GaHg3Sr (I4mm), +0.75% uniaxial strain along [100] / r2SCAN meta-GGA / lowest optical phonon at the zone centre (negative if imaginary): 21.45 cm⁻¹
CClN (Pmmn) / PET-OMAD-S+D3(BJ) (machine-learned potential) / lowest optical phonon at the zone centre (negative if imaginary): 66.63 cm⁻¹
BSc2 (P-3m1), on the lattice of Sc2C / DFT-LDA / lowest optical phonon at the zone centre (negative if imaginary): 178.8 cm⁻¹
chalcopyrite CuInS2 (I-42d), +1% biaxial strain in the (001) plane / SOGGA / lowest optical phonon at the zone centre (negative if imaginary): 70.61 cm⁻¹
PdSi2 (Pnnm) / DFT (PBEsol) / lowest optical phonon at the zone centre (negative if imaginary): 58.88 cm⁻¹
Ag4AuCu (C2/m) / HISS / lowest optical phonon at the zone centre (negative if imaginary): 57.88 cm⁻¹
In2Ga2Sb3As (P3m1), +3% biaxial strain in the (0001) plane, other dimensions held / r2SCAN meta-GGA / lowest optical phonon at the zone centre (negative if imaginary): 32.42 cm⁻¹
Al2GaN3 (P3m1), -2% biaxial strain in the (0001) plane / DFT (PBEsol) / lowest optical phonon at the zone centre (negative if imaginary): 141.7 cm⁻¹ / mean lattice thermal conductivity at 300 K: 149.4 W/(m K) / lattice thermal conductivity across the c axis at 300 K: 180.1 W/(m K) / lattice thermal conductivity along the c axis at 300 K: 88.10 W/(m K) / mean lattice thermal conductivity at 300 K with a single isotope of each element: 158.2 W/(m K)
CuHg2AlSe4 (I-42m) / r2SCAN meta-GGA / lowest optical phonon at the zone centre (negative if imaginary): 33.30 cm⁻¹ / mean lattice thermal conductivity at 300 K: 1.056 W/(m K) / lattice thermal conductivity across the c axis at 300 K: 1.222 W/(m K) / lattice thermal conductivity along the c axis at 300 K: 0.723 W/(m K) / mean lattice thermal conductivity at 300 K with a single isotope of each element: 1.059 W/(m K)
O2Si (Cc), +0.8% biaxial strain in the (010) plane / r2SCAN meta-GGA / lowest optical phonon at the zone centre (negative if imaginary): 39.80 cm⁻¹ / mean electronic relative permittivity: 2.125 / long-wavelength refractive index (mean over directions): 1.458; vs experimental value: unstrained O2Si (tridymite, Cc): refractive index 1.47 (at 589 nm, average over directions); unstrained O2Si (α-quartz, P3121): electronic permittivity 2.4
Co3Fe2Ni (P4mm) / r2SCAN meta-GGA / lowest optical phonon at the zone centre (negative if imaginary): 96.15 cm⁻¹
Cd3Cl3P (Pm) / PET-OMat-S (machine-learned potential) / lowest optical phonon at the zone centre (negative if imaginary): 29.65 cm⁻¹